Calculated properties

| Crystal | Space group | System | Method | Remark | Formation energy with Fermi level in mid gap [eV] |
|---|---|---|---|---|---|
| CuGaMg₂Se₄ | I-42m, tetragonal | vacant Mg site, growth conditions giving the lowest defect formation energy | r2SCAN with HSE06 band edges | further charges may be stable | 0.91 |